Calculated properties

[DFT-LDA] hcp Re (remark: doubtful): mean Fermi speed = 5.064 10⁵ m/s
[GGA-PBE] trigonal CdZn₄MgO₆ [P3m1]: reciprocal of the direction-averaged inverse hole effective mass = 0.515 m_e, mixing energy relative to MgZn₅O₆ and MgCd₅O₆ in the P3m1 structure = 18.23 meV/atom
[r2SCAN meta-GGA] InGaAs2 [P1]: lattice constant a = 4.158 Å, lattice constant b = 7.232 Å, unit cell dimension c = 10.99 Å
[HSEsol] (112̄0) trigonal Ga₃SbAs₂ surface [P3m1], 8.4 Å thick layer: E_vac − E_VBM = 5.23 eV
[GGA-PBEsol] monoclinic VTi₂HfO₈ [Pm], neutral oxygen vacancy (site 4 of 8), cell size N_atoms = 24: net spin magnetization integrated over the cell = 4 μB, largest single-site spin moment (m_max) = 1.133 μB
[r2SCAN meta-GGA] alpha-SnO [P4/nmm], sheet, 1 layer: E_vac − E_VBM = 5.71 eV; vs experimental value: SnO (P4/nmm): ionisation energy = 4.65 eV (film, p-type, measured in air, photoelectron spectroscopy in air)
[GGA-PBEsol] tetragonal PtS [P4₂/mmc], arsenic-on-sulfur substitution, 6.25% As-doped, under -0.75% (001) epitaxial strain: theoretical largest eigenvalue gap in the neighborhood of the Fermi level = 0.516 eV, theoretical HOMO-LUMO gap = 0.000 eV; vs experimental value: undoped PtS (P42/mmc): optical gap = 0.8 eV (300 K, direct)
[rev-vdW-DF2] hexagonal TaWTe₄ [P6̄m2], neutral tellurium vacancy (next to 3 W), 24-atom cell, μ_i = μ_i(pure element): ΔE_f = 3.19 eV